pyrochlore silver tantalate (space group Fd-3m) by r²SCAN -> unit-cell parameter a 10.42 Å, crystallographic density D_x 7.916 g/cc, average nearest-neighbour interatomic distance 2.107 Å [expt.: AgTaO3 (perovskite type): density = 9.244 g/cm³ (X-ray cell volume)]
YSc2N3 (space group Immm) by PBE -> unit-cell parameter a 3.283 Å, cell parameter along the b axis 4.676 Å, cell parameter along the c axis 9.874 Å, crystallographic density D_x 4.838 g/cc, average nearest-neighbour interatomic distance 2.280 Å, shortest Y nearest-neighbour distance 2.338 Å